Task: estimate the PBEsol result for a (11-20)-oriented Cr1 Fe1 Te2 surface (space group P-3m1) (thickness t = 4.0 Å).
Answer: magnetization M 1.2 Bohr magnetons per atom

Q: What does r2SCAN give for Ge2 Mn6 Si2 Sn2 Y1 (space group P6/mmm)?
A: The magnetization M is 1.0 Bohr magnetons per atom.